First-principles data

With DFT (PBEsol), we obtain for Cd4HgS3Te2 (space group Cm) (remark: doubtful: the gap is so narrow that the bands may be crossed or inverted) a calculated band gap of 0.11 eV.
Calculations on Cu4Sn2BiSb (space group F222) with DFT (PBEsol) yield a density of 8.719 g/cm³, a mean distance to the nearest neighbour of 2.659 Å, a lattice constant a of 7.601 Å, a lattice constant b of 7.666 Å and a mean distance from the Cu site to its 6 nearest neighbours of 2.696 Å.
Calculations on CuIn2AsSe2 (space group #119) with r2SCAN-L yield a calculated band gap of 0.00 eV.
Calculations on SrAsH (space group #160) (under biaxial strain of +0.75% in the (0001) plane) with DFT (PBEsol) yield a mean electron effective mass of 0.35 electron masses.